Cs2CeAt6 (space group I4/m) by r2SCAN+rVV10 -> magnetization M 0.0 μ_B/atom
Ac2NiCoO6 (space group C2/m) by r2SCAN+U -> magnetization M 0.3 μ_B/atom
Ag2CdSnS4 (space group Pc) by r2SCAN+rVV10 -> magnetization M 0.0 μ_B/atom
Cs2TlBi (space group Fm-3m) by r2SCAN -> magnetization M 0.0 μ_B/atom
Ba2Cu3O4Br2 (space group I4/mmm) by PBE -> magnetization M 0.1 μ_B/atom
UO2(OH) (space group Cm) by r2SCAN+rVV10 -> magnetization M 0.0 μ_B/atom
ZnBe5O6 (space group Pmn21) by r2SCAN -> magnetization M 0.0 μ_B/atom
monoclinic Cu2GeS3 (space group Cc) by r2SCAN -> magnetization M 0.0 μ_B/atom
Li7BaCd2 (space group P6/mmm) by r2SCAN -> magnetization M 0.0 μ_B/atom
NaLi2BeAlS4 (space group Cc) by r2SCANh -> magnetization M 0.0 μ_B/atom
Na2EuTa2O7 (space group I4/mmm) by r2SCAN -> magnetization M 0.0 μ_B/atom
RbCrS (space group P4/nmm) by r2SCAN -> magnetization M 0.0 μ_B/atom
La2ThN3Cl (space group R3m) by r2SCANh -> magnetization M 0.0 μ_B/atom
Pb2Au3I13 (space group R-3) by PBE -> magnetization M 0.0 μ_B/atom
pyrite-type SiO2 (space group Pa-3) by r2SCAN -> magnetization M 0.0 μ_B/atom
CsNaPt (space group Pnma) by PBE -> magnetization M 0.0 μ_B/atom